{"formula": "VMo2CrAl6Si2", "sg": "P1, no. 1", "xc": "r2SCAN", "V/N [Å^3/atom]": 15}
{"formula": "CsCd4As3", "sg": "P4/mmm, no. 123", "xc": "G0W0 with spin-orbit coupling", "computed band gap Eg [eV]": 0.8}
{"formula": "FeSbO3", "sg": "R-3", "xc": "r2SCAN+U", "modulus of rigidity [GPa]": 21, "Young modulus [GPa]": 51}
{"formula": "SrBe(PO4)(OH)", "sg": "P21/c, no. 14", "xc": "HSE06", "formation energy from the elements [eV atom⁻¹]": -2.6}
{"formula": "RuGe20Te2", "sg": "P-3m1, no. 164", "xc": "r2SCANh", "computed band gap Eg [eV]": 0.4}
{"formula": "Al31Bi2Sb15As16", "sg": "P1, no. 1", "xc": "HSEsol", "computed band gap Eg [eV]": 0.8}
{"formula": "Ti3Ni12Sb", "sg": "Im-3m, no. 229", "xc": "r2SCAN", "formation energy from the elements [eV atom⁻¹]": -0.4}
{"formula": "Li3Ag4CuCd4In8S20", "sg": "I-4, no. 82", "xc": "DD-r2SCANH with spin-orbit coupling", "computed band gap Eg [eV]": 1.2}
{"formula": "Ca16HfSi7O32", "sg": "Pm, no. 6", "xc": "PBE0", "total magnetic moment per atom [μB/atom]": 0.0}
{"formula": "LaThB4C2", "sg": "R-3m, no. 166", "xc": "r2SCAN", "formation energy from the elements [eV atom⁻¹]": -0.6}
{"formula": "Mg2In3As3Te2", "sg": "Imm2, no. 44", "xc": "r2SCAN+rVV10", "total magnetic moment per atom [μB/atom]": 0.0}
{"formula": "TlInSe2", "sg": "R-3m", "measured": "TlInSe2 (tetragonal, I4/mcm): density = 7.18 g/cm³ (single crystal, 293 K)", "xc": "r2SCAN+rVV10", "crystal density [g/cc]": 7.40, "formation energy with respect to competing phases [meV per atom]": 17, "cohesive energy per atom [eV atom⁻¹]": 3.24}
{"formula": "Sr2Cu2MgZrSe6", "sg": "P21/c, no. 14", "xc": "r2SCAN", "computed lowest direct bandgap [eV]": 0.99, "computed electronic band gap Eg with SOC included [eV]": 0.74}
{"formula": "HfW7N12", "sg": "P-31m, no. 162", "xc": "r2SCAN", "bulk modulus B0 [GPa]": 264}
{"formula": "ErCuO2", "sg": "P63/mmc, no. 194", "xc": "HSE06", "formation energy from the elements [eV atom⁻¹]": -2.6}
{"formula": "Bi4Nb10WTcO36", "sg": "P-1, no. 2", "xc": "r2SCAN", "crystal density [g/cc]": 6.53, "formation energy with respect to competing phases [meV per atom]": 21, "cohesive energy per atom [eV atom⁻¹]": 6.14}
{"formula": "Zn3In36CrN40", "sg": "Pm", "xc": "r2SCAN", "V/N [Å^3/atom]": 15}
{"formula": "Pb2ZrO6", "sg": "P42/mnm", "case": "(110) surface", "xc": "r2SCAN", "specific surface energy [J/m^2]": 1.0}
{"formula": "Al2V3O8", "sg": "P43212", "case": "(001) surface", "xc": "r2SCAN", "E_vac − EF [eV]": 4.2}
{"formula": "Ca3TeSeS", "sg": "Imm2, no. 44", "xc": "r2SCAN+rVV10", "modulus of rigidity [GPa]": 35, "Young modulus [GPa]": 85}
{"formula": "CsNb16Si4Te8Se8", "sg": "P4/m, no. 83", "xc": "r2SCAN+rVV10", "bulk modulus B0 [GPa]": 31}
{"formula": "CsBa2LaGe4", "sg": "Pmmn, no. 59", "xc": "r2SCAN", "modulus of rigidity [GPa]": 17, "Young modulus [GPa]": 42}
{"formula": "Zn4Ti3Ge3O16", "sg": "P-1, no. 2", "xc": "r2SCAN", "bulk modulus B0 [GPa]": 155}
{"formula": "Li2Mg5Ga4Te12", "sg": "I-4", "xc": "r2SCAN", "modulus of rigidity [GPa]": 15, "Young modulus [GPa]": 39}
{"formula": "WFePt2", "sg": "Pmmn, no. 59", "case": "neutral Fe vacancy (VFe)", "xc": "r2SCAN", "M_tot(with vacancy) − M_tot(pristine) [Bohr magnetons]": -2.72}
{"formula": "PbZrO4", "sg": "P2/c, no. 13", "xc": "r2SCAN", "V/N [Å^3/atom]": 13}
{"formula": "Sn5Ge3O12", "sg": "R-3, no. 148", "xc": "r2SCAN", "V/N [Å^3/atom]": 16}
{"formula": "CdAs2", "sg": "I4122", "measured": "formation enthalpy = -17.5 kJ/mol (tetragonal, 298 K)", "xc": "HSEsol", "formation energy from the elements [eV atom⁻¹]": -0.1}
{"formula": "Ca2MgPd13Si2", "sg": "I4mm, no. 107", "xc": "r2SCAN", "total magnetic moment per atom [μB/atom]": 0.0}
{"formula": "AuIn17Sb6S36", "sg": "Pm, no. 6", "xc": "HSEsol", "total magnetic moment per atom [μB/atom]": 0.0}
{"formula": "MoNiB", "sg": "Pnma, no. 62", "case": "H at an interstitial site (H_i)", "xc": "r2SCAN", "binding energy of a single interstitial H atom [eV]": -0.95, "lattice volume expansion due to a single hydrogen interstitial [Å^3]": 2.4, "net spin moment change of the simulation cell after inserting one hydrogen atom [Bohr magnetons]": 0.00}
{"formula": "lead hafnate", "sg": "R3c, no. 161", "case": "(02-21) facet", "xc": "r2SCAN+rVV10", "specific surface energy [J/m^2]": 1.4}